Q: What does r2SCAN+SOC give for a neutral Ga vacancy (V$_{Ga}$) in orthorhombic Sr$_5$Ga$_2$Sn (space group Fmmm, #69) (32-atom simulation cell)?
A: The D(E) averaged from about 0.4 eV below to about 0.4 eV above E$_F$ is 0.733 states/eV per atom.

Q: What does BEEF-vdW give for Cd at the Al position (Cd$_{Al}$) in tetragonal MoCuAl$_4$ (space group I4/mmm, #139) (substitution level 1/16)?
A: The D(E) averaged from about 0.4 eV below to about 0.4 eV above E$_F$ is 0.174 states/eV per atom.

Q: What does HSE06 give for a neutral C-on-N antisite defect (C$_{N}$) (site 2 of 5) in triclinic Nb$_6$WC$_2$N$_5$ (space group P1, #1) (28-atom simulation cell)?
A: The D(E) averaged from about 0.4 eV below to about 0.4 eV above E$_F$ is 0.304 states/eV per atom.

Q: What does r2SCAN give for a neutral Co vacancy in Sr2RuCoO6 (space group C2/m) (40-atom cell)?
A: The D(E) averaged from about 0.4 eV below to about 0.4 eV above E$_F$ is 0.415 states/eV per atom, the spin polarisation near the Fermi level is 36.85 %, the net magnetic moment of the simulation cell (spin only) is 20.16 Bohr magnetons and the largest local magnetic moment (spin contribution) is 2.991 Bohr magnetons.